{"formula": "IGZO", "sg": "P2/m, No. 10", "case": "N(O) center, Ga and Zn ordered in rows, charge +1, spin 1, on the O site with 2 Ga and 2 Zn at a mean 1.99 Å, about Cs symmetry, nucleus: O with 2 Ga at 1.88 to 1.94 Å and 1 Zn at 2.05 Å, 2.83 Å from the atom with the most spin, mean of 2 alike", "xc": "PBEsol on HSE06 geometries", "remark": "this charge is never the stable one", "¹⁷O A_iso [MHz]": -4.56, "¹⁷O dipolar hyperfine coupling T (A∥ = a_iso + 2T) [MHz]": -5.71, "Voronoi spin population of the atom [electrons]": 0.073}